Formula & Theory & ΔE$_{f}$ [eV per atom] & expt. \\
\hline
simple cubic antimony & r²SCAN+D4 & 0.1 & Sb (amorphous, IV explosive): formation enthalpy 2.54 kcal/mol (298 K) \\